| Formula | Space group | System | Method | Remark | Result |
|---|---|---|---|---|---|
| Fe<sub>3</sub>Ni | P6<sub>3</sub>/mmc | (10-12) face | DFT-r2SCAN | perhaps lowered by a distortion | surface energy 2.31 J m⁻² |
| Ba2TiSiP4 | Cmc21 | - | DFT-r2SCAN | - | formation energy per atom -1.00 eV atom⁻¹ |
| Ba<sub>2</sub>CaY<sub>2</sub>C<sub>3</sub> | P-1 | - | DFT-r2SCAN | - | calculated density 3.59 g/cm3; decomposition energy (negative if stable) 53 meV per atom; cohesive energy E<sub>c</sub> 4.90 eV atom⁻¹; DOS(E<sub>F</sub>) 0.55 per eV per atom |
| ZnCo<sub>4</sub>S<sub>5</sub> | I-4m2 | - | DFT-r2SCAN | - | magnetic moment per atom 0.00 μ_B/atom |
| Ta3Fe2Si | C2/m | - | DFT-r2SCAN | - | calculated density 13.03 g/cm3; decomposition energy (negative if stable) 50 meV per atom; cohesive energy E<sub>c</sub> 6.62 eV atom⁻¹; DOS(E<sub>F</sub>) 0.72 per eV per atom |
| GaTe<sub>2</sub>O<sub>4</sub>F<sub>3</sub> | C2/c | - | HSE06+D3 | - | calculated direct gap E<sub>g</sub>^dir 5.05 eV; calculated density 5.07 g/cm3; decomposition energy (negative if stable) 80 meV per atom |
| SrPdF6 | R-3 | - | DFT-r2SCAN | - | bulk modulus 54 GPa |
| PtSnO | P-1 | - | r²SCAN+rVV10 | - | formation energy per atom -1.13 eV atom⁻¹ |